Calculated properties

1. Mg3Y3PtSi2 (space group P31m), substitutional As impurity at the Si site, 1 in every 12 substituted: r²SCAN+D3(BJ)-ATM+SOC mean density of states in a window of roughly ±0.4 eV centred on E_F 0.319 states/eV per atom